DFT results

Within r2SCAN+SOC, Ge2Pt [Pnnm] (remark: doubtful: it includes the strain energy of another functional's geometry) is found to have a formation energy from the elements of -0.31 eV per atom.
V_N[0] (site 2 of 3) in In4N3P [P3m1] (32-atom cell, μ_i = μ_i(pure element)) was studied in HSE (remark: doubtful: it includes the strain energy of another functional's geometry), where its energy of formation equals 1.50 eV.
Within GGA-PBEsol, BeHg3S4(1 0 0) [I-42m] (slab thickness = 11.2 Å) is found to have a CBM depth below vacuum of 5.48 eV.
Cs2Se3SnTeZn [Cm] was studied in GAM, where its formation energy from the elements equals -0.68 eV per atom.